Hf2AuB2 (space group Cmmm)
functional: DFT (r2SCAN)
ΔHf: -0.80 eV atom⁻¹

intermetallic ScCdGa (space group P-6m2, No. 187)
functional: hybrid DFT (HSE06)
stiffness matrix element C13: 42.90 GPa
stiffness matrix element C33: 117.4 GPa
stiffness matrix element C44: 53.56 GPa
ν_VRH: 0.240
vL (polycrystal): 4.754 km/s
vt (polycrystal): 2.781 km/s

Sr4N2HBr (space group R-3m)
functional: TPSS
calculated Eg: 1.96 eV

Ga₃AlN₂Sb₂ (space group Cmm2, No. 35), at the lattice parameters of Ga₃AlN₂As₂
functional: PET-OMAD-S (machine-learned potential)
remark: without LO-TO splitting
maximum zone-center phonon frequency (no LO-TO splitting): 646 cm-1

ordered Ga₀.₂₅Sc₀.₇₅N (space group C2/m, No. 12)
functional: DFT (r2SCAN)
ΔHf: -1.65 eV atom⁻¹

MgCdZn₂S₃Se (space group Cm, No. 8)
functional: optB88-vdW
V/N: 22.9 Å^3/atom

YScSe2O6F2 (space group Pm)
functional: SevenNet-0 (machine-learned potential)
remark: without LO-TO splitting
maximum zone-center phonon frequency (no LO-TO splitting): 821 cm-1

thallium iridium telluride TlIrTe₂ (space group P-3m1, No. 164)
functional: DFT (r2SCAN)
V/N: 27.9 Å^3/atom